BF3 at the β-Si3N4(0001) surface with F and NH densities of 6.0 and 6.0 per nm² (associative (non-dissociative) adsorption at 0.67 nm⁻²) was studied in r2SCAN+rVV10, where its d_min(B_ads···F_surf), nonbonded equals 2.37 Å and its largest Δd(B-F) on adsorption equals 0.014 Å.